| crystal | space group | case | method | remark | result | experiment |
|---|---|---|---|---|---|---|
| hexagonal Pt5Al | P-62m, no. 189 | using the Pt5In cell parameters | HSE06 | - | density of states within about 0.2 eV of the Fermi energy 0.760 states/eV per atom | - |
| trigonal MoPtS3Te | P3m1, no. 156 | - | PBEsol+DMFT | - | largest long-lived d-shell local moment in the paramagnetic state 0.111 μB; maximum equal-time d-shell moment 1.837 μB | - |
| monoclinic Ca2Hf3O8 | C2/m, no. 12 | under +0.75% shear between [100] and [010] | MACE-MPA-0 (machine-learned potential) | - | E_strained − E_unstrained 0.077 meV atom⁻¹; shearing stress 0.229 GPa | - |
| RbLiSnCl6 | P312 | +0.8% biaxial strain in the (0001) plane | DD-r2SCANH | - | calculated direct band gap 6.763 eV | - |
| hexagonal InAlO3 | P63/mmc, no. 194 | - | GGA-PBEsol | - | Hill shear modulus 91.25 GPa; isotropic Young's modulus in the Voigt–Reuss–Hill (VRH) scheme 237.1 GPa; elastic stiffness c11 298.6 GPa; elastic stiffness c12 151.7 GPa; elastic stiffness c13 138.7 GPa | - |
| orthorhombic HfMoN2 | Pmmn, no. 59 | - | r²SCAN | - | E_form -1.08 eV atom⁻¹ | - |
| tetragonal BaMn2NAs | I4mm, no. 107 | - | v2-sregTM | - | density of states within about 0.2 eV of the Fermi energy 0.480 states/eV per atom; degree of spin polarisation around EF -6.22 %; maximum atom-resolved spin moment 1.501 μB | - |
| rhombohedral LiCu3 | R-3m, no. 166 | - | mBEEF | - | density of states within about 0.4 eV of the Fermi energy 0.276 states/eV per atom | - |
| defect chalcopyrite CdIn2Te4 | I-4 | at 1 GPa | vdW-DF3-opt2 | - | calculated direct band gap 0.753 eV | CdIn2Te4 (I-4) at ambient pressure: smallest direct gap = 1.25 eV |
| Ga3NAs2 | P3m1 | +1.2% biaxial strain in the (10-10) plane | MS-PBEl | - | density of states within about 0.2 eV of the Fermi energy 0.095 states/eV per atom; E_strained − E_unstrained 2.415 meV atom⁻¹; average of the two in-plane principal stresses (tension taken as positive) 1.565 GPa | - |
| triclinic Ag4Sn2SeS3Te2 | P1, no. 1 | - | GW (G0W0@r2SCAN) | - | calculated band gap 0.80 eV | - |
| monoclinic Sn2Si3 | Cm, no. 8 | using the Ge2Si3 cell parameters | r²SCAN | - | average nearest-neighbor distance 2.316 Å; average Sn-site bond length (4 nearest neighbors) 2.541 Å | - |
| rhombohedral La2CoNiSe6 | R-3, no. 148 | - | r²SCAN | without LO-TO splitting | ω_max(Γ) 205 cm^-1 | - |
| rhombohedral potassium niobium oxide | R3m, no. 160 | - | PET-OMat-S (machine-learned potential) | - | Tr(κL)/3 at room temperature 7.759 W/(m K); κL perpendicular to c at room temperature 7.768 W/(m K); κph ∥ c at room temperature 7.740 W/(m K); isotopically pure lattice thermal conductivity κ_pure at room temperature, averaged over x, y and z 7.796 W/(m K) | KNbO3 (orthorhombic, Amm2): thermal conductivity = 4 W/(m K) |
| orthorhombic BaMgS2 | Cmcm, no. 63 | - | GGA-PBEsol | without LO-TO splitting | ω_max(Γ) 405 cm^-1 | - |
| tetragonal Hf2Co | I4/mcm, no. 140 | - | TPSS | doubtful: it includes the strain energy of another functional's geometry | E_form -0.30 eV atom⁻¹ | - |